Computed values

Calculations on Ca2AuAl3 (space group P63/mmc) with DFT (r2SCAN) yield a hyperbolic spectral bandwidth Δ(ħω) of 0.00 eV and a mean interband ε″ (800–2500 nm) of 46.

With DFT (r2SCAN), we obtain for tetragonal Sr₂PdAg₃Zn₄ (space group #115) a hyperbolic spectral bandwidth Δ(ħω) of 0.00 eV and a mean interband ε″ (800–2500 nm) of 40.

Calculations on hexagonal CaRhIn (space group #189) with DFT (r2SCAN) yield a hyperbolic spectral bandwidth Δ(ħω) of 0.00 eV and a mean interband ε″ (800–2500 nm) of 39.

Calculations on orthorhombic Y₂AuIn (space group #38) with DFT (r2SCAN) yield a hyperbolic spectral bandwidth Δ(ħω) of 0.26 eV and a mean interband ε″ (800–2500 nm) of 31.

With DFT (r2SCAN), we obtain for Ca2Ni3PdP4 (space group P-4m2) a hyperbolic spectral bandwidth Δ(ħω) of 0.00 eV and a mean interband ε″ (800–2500 nm) of 33.

Calculations on tetragonal Mn₃Fe (space group #123) with DFT (r2SCAN) yield a hyperbolic spectral bandwidth Δ(ħω) of 0.00 eV and a mean interband ε″ (800–2500 nm) of 30.

With DFT (r2SCAN), we obtain for Ti4MoN4 (space group I4/m) a hyperbolic spectral bandwidth Δ(ħω) of 0.00 eV and a mean interband ε″ (800–2500 nm) of 46.

Calculations on UCo5 (space group R-3m) with DFT (r2SCAN) yield a hyperbolic spectral bandwidth Δ(ħω) of 0.00 eV and a mean interband ε″ (800–2500 nm) of 55.